First-principles data

The (100) face of Sr3Ga2P4 (space group C2/c) was studied in r²SCAN+U, where its surface energy per unit area equals 0.66 J m⁻².